r2SCAN+rVV10 run on bare Co(0001), surface Co atom (bonded to 9 Co, and to 2 C and Co of the adsorbate; 0.3 Å above the adsorbate-free surface's top heavy atom) beside the adsorbed product of the step CCTBA → CO* + C11H10Co2O5* (CCTBA dissociates at its Co-C bond), coverage 1.19 per nm² (remark: the product may have lower forms) finished: shortest Co–Co bond length = 2.45 Å, largest bonded Co–Co distance = 2.60 Å, d_min(Co_surf–C_ads) = 2.18 Å, d_max(Co–C) to the adsorbate = 2.31 Å, d(Co–Co) to the adsorbate = 2.60 Å